First-principles data

Calculations on AuCaIn (space group #62) (crystal structure from r2SCAN, cell edges b, a, c in order of increasing length) with r2SCAN yield a G/A (ballistic) across (111) of 0.370 ×10¹⁵ S/m².
With HSE06-D3(BJ)//r²SCAN+rVV10, we obtain for the etch step *PH + HBr(g) → Br (on 2 In) + *PH-H (HBr splitting its H-Br bond) on InP(100)-(2×2), ending in P dimers with one H each (1.39 nm² supercell) (remark: not checked against measurements) an intrinsic barrier from the adsorbed state of 0.64 eV, an energy of the transition state relative to the isolated reactants of 0.11 eV and an Ea,rev of 1.33 eV.
Calculations on an Al atom (in C2H6Al; bonded to 2 C, and to 2 O of the surface) of the adsorbed product of the step O-SiMe3* + Al2Me6 → O-Al2Me5* + SiMe4 (earlier: SiMe3(NMe2) binds at O-H and loses NMe2 as HNMe2) on hydroxylated α-Al2O3(0001) slab carrying 15.3 bridging OH groups per square nanometer of surface (surface coverage 0.73 nm⁻²) with PBEsol ΔSCF on r²SCAN+rVV10 geometries (remark: its lab check passed, but had no case like this; its calibration, in a metal, may not carry over; the product may have lower forms) yield a BE(Al 2p3/2) relative to E_vac of the surface prior to adsorption (single-line experimental calibration) of 77.27 eV.
With scalar-relativistic r²SCAN, we obtain for an isolated pair of neutral Nb and Pt atoms (lowest electronic state found, classical scattering by the repulsive part of the potential, Nb striking Pt at rest, by laboratory energy) (remark: not checked against measurements) a Sn at 148 eV of 318 eV Å², a Sn at 443 eV of 645 eV Å², a Sn at 1476 eV of 1280 eV Å² and a Sn at 4429 eV of 2140 eV Å².
Calculations on a nearest-neighbor V(Si)–H(i) pair in low quartz (silicon dioxide) (charge 0, spin 1/2, about C1 symmetry, nucleus: O with 2 Si at 1.69 to 1.70 Å, part of the defect, 2.9 Å from the atom with the most spin) with HSE06 yield a ¹⁷O A-tensor eigenvalue of smallest magnitude of -0.03 MHz, an intermediate-magnitude principal value of the ¹⁷O hyperfine tensor of 0.92 MHz, a ¹⁷O principal hyperfine coupling constant (largest in magnitude) of 1.04 MHz and a core-polarization contribution to the ¹⁷O isotropic hyperfine coupling constant of -0.01 MHz.
With transition-state theory on rev-vdW-DF2//r²SCAN+rVV10, we obtain for the reaction O-Zr(NMe2)3* + H2O → O-Zr(NMe2)2(OH)* + HNMe2 (co-reactant's ligand exchange; following O-H* + Zr(NMe2)4 → O-Zr(NMe2)3* + HNMe2; the grafted Zr is bonded to two O of the surface) on hydroxylated monoclinic ZrO2(-111), with 4.5 bridging OH per nm² (1.33 nm² cell) (remark: r2SCAN+rVV10 missed its lab check on barriers; a higher saddle may lie on the way; the barrier may be largely the molecule's release from another site) a log10[k(400 °C)/s⁻¹], starting from the adsorbed state of 4.4.
Calculations on a Ru atom (in O3Ru; bonded to 3 O, and to Ir of the surface) of reacted RuO4 (split into O3Ru (on Ir) and O (on Ir)) on uncovered (111) face of iridium (surface coverage 0.98 nm⁻²) with PBEsol ΔSCF on r²SCAN+rVV10 geometries (remark: not checked against measurements; other products may be lower; less sure for a transition metal in a compound) yield a shift in Ru 3d5/2 core ionisation energy (binding energy plus adsorbate-free surface work function) relative to ruthenium attached to 4 O in RuO4 gas of -7.51 eV.
Calculations on the Ir(i) defect in monoclinic hafnium dioxide (spin-polarized, total moment 1 μB at charge state 0 and 0 μB at charge state -1, not the lowest-energy structure but a metastable one at charge state -1) with HSE06 (remark: one charge is never the lowest (negative U); the host also self-traps holes; such values missed their lab check) yield a full width at half maximum of the emission band at 0 K for hole capture at charge -1 of 0.49 eV.
With PBEsol on HSE06 geometries, we obtain for the model's only N atom bonded to four Si in the amorphous Si3N4 in a stack of amorphous Al2O3 on amorphous Si3N4 (remark: atoms' shifts narrowly missed their lab check; one small model of the interface) a nitrogen 1s core-level binding-energy shift (initial state) from the average over the amorphous Si3N4 interior of 1.18 eV.
With RPBE//rev-vdW-DF2, we obtain for the reaction SiH4* → SiH3* + H* on Si-terminated NiSi2(111) (remark: not checked against measurements) a reaction energy E_rxn, non-interacting separate adsorbates of -0.60 eV.
Calculations on [Mo(CO)]⁺ → [CO]⁺ + Mo (gas phase) with ωB97M-V//ωB97X-D3(BJ) (remark: not checked against measurements) yield a dissociation energy (T = 0 K) of 8.36 eV.
With rev-vdW-DF2, we obtain for the step in which adsorbed CH3C(CH)C(CH2)CH3 and adsorbed O react to give adsorbed CH3C(C)C(CH2)CH3 and adsorbed OH on Ru(10-15) (remark: this method missed its lab check) an ETS − EIS, with the reactants adsorbed separately as the initial state of 1.03 eV.